Simulation summary

ZrPI in P3m1, #156 was studied in PBE+D3(BJ), where its a-axis length equals 3.825 angstrom, its c equals 6.230 angstrom, its D_calc equals 5.241 g/cm^3 and its mean nearest-neighbour distance equals 2.694 angstrom.
8H-zinc(II) sulfide (-2% biaxial strain in the (0001) plane) was studied in GLLB-SC, where its calculated direct band gap equals 3.773 eV. In the lab, unstrained ZnS (8H, P63mc) shows a band gap of 3.83 eV.
AlB2-type scandium diboride (+2% uniaxial strain along [11-20], other dimensions held) was studied in PBEsol, where its mean nearest-neighbour distance equals 2.038 angstrom, its smallest first-neighbour distance of scandium equals 2.510 angstrom and its maximum distance from Sc to its first-shell neighbors equals 2.528 angstrom.
MoW2NbS5Te3 in Pm, #6 (-3% biaxial strain in the (001) plane, other dimensions held) was studied in r2SCAN+D3(BJ), where its density of states within about 0.4 eV of the Fermi energy equals 0.352 states/eV per atom, its total energy per atom referenced to zero strain equals 23.96 meV/atom and its ⟨σ∥⟩ (tension positive) equals -6.386 GPa.
TeSO6 in R-3 (at 3 GPa) was studied in PBEsol, where its mean atomic volume equals 9.4 Å^3/atom.
ZrGa2-type Al2Ti was studied in PET-OMat-S (machine-learned potential) (remark: without LO-TO splitting), where its highest-frequency Γ mode without LO–TO splitting equals 346 cm⁻¹.
Within LDA, SnGe3SSe3 in Pmm2 (at 8 GPa) is found to have a mean atomic volume of 19.6 Å^3/atom.
Ti2LaCsS6 in P-6m2, #187 was studied in PBEsol, where its mean atomic volume equals 21.1 Å^3/atom.
PtCrTi2 in Fm-3m, #225 was studied in PBEsol, where its bulk modulus B equals 206 GPa.
Within PBE+D3(BJ), Hf4SSe5Te2 in P3m1 is found to have a density of states within about 0.4 eV of the Fermi energy of 0.180 states/eV per atom.
BiZnPbCl in P-6m2, #187 (+2% biaxial strain in the (0001) plane, other dimensions held) was studied in rev-vdW-DF2, where its mean nearest-neighbour distance equals 2.877 angstrom, its smallest first-neighbour distance of zinc equals 2.338 angstrom and its maximum distance from Zn to its first-shell neighbors equals 2.465 angstrom.
Within LDA, Hf5C5O2 in C2/m, #12 is found to have a density of states within about 0.4 eV of the Fermi energy of 0.153 states/eV per atom.
Within PBE0, Al3PAs2 in P3m1, #156 (at 3 GPa) is found to have a calculated bandgap of 2.72 eV.
Within PBEsol, cubic perovskite barium titanium oxide (+1% uniaxial strain along [110]) is found to have a D_calc of 6.115 g/cm^3, a mean nearest-neighbour distance of 2.154 angstrom, a smallest first-neighbour distance of oxygen of 1.983 angstrom, a maximum distance from O to its first-shell neighbors of 1.998 angstrom and an average Poisson strain of -0.225 %. As measured, unstrained BaTiO3 (cubic, Pm-3m) has a density of 6.02 g/cm³.
Within LDA, NbDyS4 in I-4m2, #119 (at 3 GPa) is found to have a spin polarisation in the vicinity of the Fermi level of -95.60 % and a max. atomic spin moment ms of 4.838 μ_B.
Within revPBE, PdPtTi2Si4 in Pm, #6 is found to have a density of states within about 0.2 eV of the Fermi energy of 0.357 states/eV per atom.